Calculated properties

formula	space group	system	theory	result
ZrTi5O3	P31m	-	DFT (PBEsol)	a-axis length 5.215 Å; c 4.805 Å; crystal density 5.554 g/cc; mean nearest-neighbour (NN) spacing 2.097 Å
K2Ag2ThS4	C2/m	uniaxially strained by -0.8% along [100]	HSE06 hybrid DFT	a-axis length 15.03 Å; b lattice parameter 4.188 Å; c 7.752 Å; crystal density 4.758 g/cc; mean nearest-neighbour (NN) spacing 2.747 Å; smallest first-neighbour distance of silver 2.541 Å